1. TaMoN (P4/nmm), dilute B solute on N's site: DFT (r2SCAN) enthalpy of solution at saturation 0.89 eV, volume change of the host lattice 3.3 Å³ per solute atom